Computed values

melt-quenched amorphous indium hafnium tin tungsten oxide (In0.47Hf0.27Sn0.19W0.07O1.835) by r2SCAN+rVV10 (remark: a learned potential made the glass) -> mass density ρm 7.481 g cm⁻³, modulus of elasticity 114 GPa, average number of nearest neighbors per cation 5.82, mean bond distance 2.101 Å, ΔE_form -2.36 eV per atom
amorphous Sb53Se47 by r2SCAN with HSE06's shift (remark: a learned potential made the glass) -> refractive index (1550 nm) 4.395
melt-quenched amorphous niobium zirconium tellurium oxide (Nb0.17Zr0.17Te0.66O2.085) by r2SCAN+rVV10 (remark: a learned potential made the glass) -> mass density ρm 5.223 g cm⁻³, modulus of elasticity 54.4 GPa, average number of nearest neighbors per cation 4.63, mean bond distance 1.992 Å, ΔE_form -1.86 eV per atom
amorphous W80Hf10Ta10 by r2SCAN (remark: a learned potential made the glass) -> mass density ρm 17.69 g cm⁻³, average coordination number 12.8, mean bond distance 2.925 Å, ΔE_form 0.313 eV per atom
melt-quenched amorphous aluminum zirconium tantalum oxide (Al0.52Zr0.41Ta0.07O1.775) by r2SCAN (remark: a learned potential made the glass) -> static dielectric constant 15.9
amorphous In39Si26Sn26Al9 oxide by r2SCAN+rVV10 (remark: a learned potential made the glass) -> mass density ρm 5.360 g cm⁻³, modulus of elasticity 109 GPa, average number of nearest neighbors per cation 5.22, mean bond distance 1.996 Å, ΔE_form -2.21 eV per atom
melt-quenched amorphous SiBaON (38.9 at.% Si, 2.9 at.% Ba, 13.4 at.% O and 44.8 at.% N) by r2SCAN+rVV10 (remark: a learned potential made the glass) -> mass density ρm 3.183 g cm⁻³, modulus of elasticity 177 GPa, average number of nearest neighbors per cation 4.31, mean bond distance 1.899 Å, ΔE_form -1.48 eV per atom
amorphous In80W13Sn7 oxide by r2SCAN with HSE06's shift (remark: a learned potential made the glass) -> calculated E_Tauc 2.88 eV, refractive index (633 nm) 2.102
amorphous Si73B27 oxynitride with 42% N by r2SCAN with HSE06's shift (remark: a learned potential made the glass) -> calculated E_Tauc 5.30 eV, refractive index (633 nm) 1.683
melt-quenched amorphous Se-Te-Ge (21 at.% Te and 9 at.% Ge, balance Se) by r2SCAN+rVV10 (remark: a learned potential made the glass) -> mass density ρm 4.620 g cm⁻³, modulus of elasticity 14.2 GPa, average coordination number 2.25, mean bond distance 2.473 Å, ΔE_form 0.0147 eV per atom
amorphous Zr88Ti12 oxide by r2SCAN with HSE06's shift (remark: a learned potential made the glass) -> calculated E_Tauc 4.46 eV, refractive index (633 nm) 2.218
melt-quenched amorphous indium zinc aluminum magnesium oxide (In0.3Zn0.28Al0.22Mg0.2O1.26) by r2SCAN (remark: a learned potential made the glass) -> static dielectric constant 12.4
melt-quenched amorphous S-Sb-Se-Ge (26 at.% Sb, 25 at.% Se and 12 at.% Ge, balance S) by r2SCAN+rVV10 (remark: a learned potential made the glass) -> mass density ρm 4.144 g cm⁻³, modulus of elasticity 17.4 GPa, average coordination number 2.54, mean bond distance 2.454 Å, ΔE_form -0.229 eV per atom
melt-quenched amorphous Se-Ge-Te-Sb (31 at.% Ge, 17 at.% Te and 13 at.% Sb, balance Se) by r2SCAN+rVV10 (remark: a learned potential made the glass) -> mass density ρm 5.052 g cm⁻³, modulus of elasticity 22.9 GPa, average coordination number 2.78, mean bond distance 2.571 Å, ΔE_form -0.101 eV per atom
melt-quenched amorphous Nb-Si-O (cation ratio Nb:Si = 77:23) by r2SCAN with HSE06's shift (remark: a learned potential made the glass) -> calculated E_Tauc 4.26 eV, refractive index (633 nm) 1.984
melt-quenched amorphous indium tin silicon oxide (In0.37Sn0.33Si0.3O1.815) by r2SCAN+rVV10 (remark: a learned potential made the glass) -> mass density ρm 5.399 g cm⁻³, modulus of elasticity 95.8 GPa, average number of nearest neighbors per cation 5.25, mean bond distance 2.001 Å, ΔE_form -2.12 eV per atom
melt-quenched amorphous Ge-Te-O (cation ratio Ge:Te = 48:52) by r2SCAN (remark: a learned potential made the glass) -> static dielectric constant 12.6
amorphous Sb21Te79 by r2SCAN+rVV10 (remark: a learned potential made the glass) -> mass density ρm 5.873 g cm⁻³, modulus of elasticity 21.8 GPa, average coordination number 2.52, mean bond distance 2.895 Å, ΔE_form 0.0538 eV per atom
melt-quenched amorphous Se-Ga-Ge (22 at.% Ga and 15 at.% Ge, balance Se) by r2SCAN (remark: a learned potential made the glass) -> static dielectric constant 10.3
melt-quenched amorphous Hf-Zr-Ti-O (cation ratio Hf:Zr:Ti = 55:26:19) by r2SCAN with HSE06's shift (remark: a learned potential made the glass) -> calculated E_Tauc 4.43 eV, refractive index (633 nm) 2.182
melt-quenched amorphous SiAlON (37.8 at.% Si, 4.7 at.% Al, 7.5 at.% O and 50.1 at.% N) by r2SCAN with HSE06's shift (remark: a learned potential made the glass) -> calculated E_Tauc 4.59 eV, refractive index (633 nm) 1.992
melt-quenched amorphous YSiON (36 at.% Y, 7.4 at.% Si, 32.3 at.% O and 24.3 at.% N) by r2SCAN+rVV10 (remark: a learned potential made the glass) -> mass density ρm 4.888 g cm⁻³, modulus of elasticity 120 GPa, average number of nearest neighbors per cation 5.46, mean bond distance 2.251 Å, ΔE_form -2.77 eV per atom
melt-quenched amorphous aluminum silicon zirconium oxide (Al0.51Si0.39Zr0.1O1.745) by r2SCAN+rVV10 (remark: a learned potential made the glass) -> mass density ρm 3.078 g cm⁻³, modulus of elasticity 110 GPa, average number of nearest neighbors per cation 4.51, mean bond distance 1.786 Å, ΔE_form -3.12 eV per atom
a-W-P-Cu-Si (19 at.% P, 15 at.% Cu and 10 at.% Si, balance W) by r2SCAN (remark: a learned potential made the glass) -> mass density ρm 13.56 g cm⁻³, average coordination number 11.4, mean bond distance 2.731 Å, ΔE_form 0.127 eV per atom